clean m-HfO2(-111) surface with an adsorbed Mn_6 cluster, lowest-lying isomer found, unreacted with the support; r²SCAN+rVV10 (remark: this method missed its lab check; rests on an intact structure that is metastable against reacting with the surface; the flat form isn't level); binding energy per atom against isolated adatoms (positive if bound) 0.74 eV; energy to detach one atom as an isolated adatom 1.26 eV
freestanding AlN thin film with (0001) orientation and 6 cation layers derived from the wurtzite structure (P63mc), 3 each of F⁻ and H⁺ adsorbed on the positive and negative surfaces, respectively, per 2×2 cell of 33 Å²; r²SCAN+rVV10 (remark: not checked against measurements); surface energy (mean of both faces, relative to the crystal and free HF at 0 K) 0.0 J/m2; energy relative to the bulk wurtzite (P63mc) phase and free HF at 0 K 5.7 meV per cation; energy change from the bare film (per pair of charges put on the faces, taking up HF, negative if favorable) -5.505 eV
intermediate in the gas-phase ligand metathesis RhCl(PF3)2 + Al(CH3)3 → Rh(CH3)(PF3)2 + Al(CH3)2Cl, S = 0, new bonds formed and old bonds not yet broken; ωB97M-V//ωB97X-D3(BJ) (remark: not checked against measurements); enthalpy at 298 K relative to the separated reactants -167.2 kJ/mol
CuLuAs2 (P4/nmm), crystal structure from r2SCAN; r²SCAN + spin-orbit coupling; ballistic conductance per area (across the (001) plane) 0.0835 ×10¹⁵ S/m²; ballistic conductance per area (across the (100) plane) 0.508 ×10¹⁵ S/m²; ballistic conductance per area (across the (110) plane) 0.435 ×10¹⁵ S/m²; ballistic conductance per area (across the (101) plane) 0.473 ×10¹⁵ S/m²; ballistic conductance per area (across the (111) plane) 0.420 ×10¹⁵ S/m²
the aqueous oxidation of the Si-Ge bond of SiH2(OH)-GeH3 (a cluster model of SiGe) by H2O2, 3 further explicit waters, etchant at 1 mol/L, multistep oxidation; ωB97M-V/SMD//B3LYP-D4 (remark: this method missed its lab check); electronic energy of the reactant complex relative to the separated reactants -34.2 kJ/mol; electronic energy of the first transition state relative to the separated reactants (Si-O forms and 2 H transfers) 23.6 kJ/mol; electronic energy of the first intermediate relative to the separated reactants (adduct) 22.3 kJ/mol; electronic energy of the second transition state relative to the separated reactants (2 H transfers) 22.4 kJ/mol; electronic energy of the second intermediate relative to the separated reactants (adduct) -15.4 kJ/mol; electronic energy of the third transition state relative to the separated reactants (Ge-O forms, Si-Ge breaks, O-O breaks and H transfer) 38.0 kJ/mol
gas-phase reaction MoO2Br2 + Si(NH2)3 → MoO2Br + SiBr(NH2)3, second reactant: a molecular model of a K centre, which is a threefold Si with an unpaired electron; surface modeled: silicon nitride; PBE0-D3(BJ)//ωB97X-D3(BJ) (remark: not checked against measurements; the pair has a much lower bound form, so the molecule may stay on the site instead); reaction enthalpy at 298 K -67.7 kJ/mol
interstitial H at the (113) twin boundary in C54 TiSi2, one solute atom per 0.72 nm², with a the shortest axis and c the longest; PBEsol (remark: not checked against measurements; the fracture surfaces are metastable); Rice-Wang change in the work of separation per solute atom (negative if embrittling) (solute left where the cleavage finds it) -0.38 eV
interstitial O near the interface of SiO2 on Si(001) under 1.5% biaxial compression, depth of 6.0 Å in amorphous SiO2 from interface 1, 2 Si neighbor(s) in charge state 0, 2 Si neighbor(s) in charge state -2; HSE06 (remark: one site in one model; this method missed its lab check); isotropic O-17 hyperfine coupling of the atom with the most spin (charge state -1) -43.9 MHz
S⁻ + IrS⁺ ion-pair channel of gas-phase IrS2 under electron impact; r²SCAN-D4//ωB97X-D3(BJ) (remark: not checked against measurements); thermochemical threshold energy at 0 K 11.15 eV
substitutional Fe on the W site with an adjacent H adatom in freestanding single-layer 2H-WS2; rev-vdW-DF2 (remark: such values missed their lab check); transition level above valence band (-1/-2) 3.13 eV; transition level below conduction band (-1/-2) -1.27 eV; transition level relative to the vacuum level (-1/-2) -2.80 eV
zinc-blende GeSi (F-43m), Al on Si's site, ordered model, charge -1, no free-carrier scattering, 1e20 defects/cm³; HSE06 (partly with r²SCAN force constants) + T-matrix and Boltzmann transport (remark: the same calculation in r2SCAN missed its lab check on dopants that give free carriers; the change in the bonds probably reaches beyond the atoms calculated; the real, disordered material conducts heat much less well); lattice thermal conductivity at 200 K 145 W/(m K); lattice thermal conductivity at 400 K 76.9 W/(m K); lattice thermal conductivity at 600 K 53.0 W/(m K)
amorphous InGaZnO4, Ga atom (bonded to 4 O; 3.35 Å from the defect) at an O vacancy holding two H (charge 0; as two H on metals; the missing O was bonded to 3 In and 1 Zn; nearest metals In at 1.8 Å, Zn at 2.0 Å, In at 2.2 Å, In at 2.6 Å and Ga at 3.5 Å); r2SCAN (remark: such values missed their lab check; a learned potential made the glass; includes a lasting rearrangement of the glass; the sign means little, as η is near 1); quadrupole coupling C_Q of ⁷¹Ga -9.8 MHz; field-gradient asymmetry η 0.91